Simulation summary

r²SCAN+rVV10 gives NaMn<sub>2</sub>CrO<sub>6</sub> (space group P6<sub>3</sub>/mcm) a G-modulus of 32 GPa and a Young's modulus of 83 GPa.